1. bixbyite In2O3 in Ia-3: DD-r2SCANH theoretical smallest direct gap 3.509 eV; vs lab value: optical gap 3.75 eV (direct, undoped)